First-principles data

At the PBEsol ΔSCF on r2SCAN+rVV10 geometries level, an S atom (in SH; bonded to H, and to Hf of the surface; accepting 2 H bonds from O) of reacted H2S (split into SH (on Hf) and H (on O)) on (-111) face of monoclinic-phase HfO2 hydroxylated to 2.3 terminal and 2.3 bridging OH nm⁻² with 2.3 coadsorbed H2O nm⁻² (coverage 0.76 per nm²) (remark: not checked against measurements; other products may be lower) shows a XPS chemical shift of S 2p3/2 vs. S bonded to 2 H in H2S(g) of -3.80 eV.